Calculations on Zr6N in P-31m with the RPA on formation and cohesion (on r²SCAN's orbitals) yield a cohesive energy in the random-phase approximation of 6.31 eV per atom.